According to r²SCAN+SOC, Li at the Au position in NbAu2 (space group P6/mmm) (1 out of 18) (remark: doubtful: it includes the strain energy of another functional's geometry) has a substitution energy of -0.23 eV.

According to SCAN+rVV10, a neutral vacancy on the K sublattice (next to 6 I) in K5AuI4 (space group I4/mmm) (supercell size: 30 atoms) has a net spin moment of the cell of 1 μB and a largest spin moment on one atom of 0.273 μB.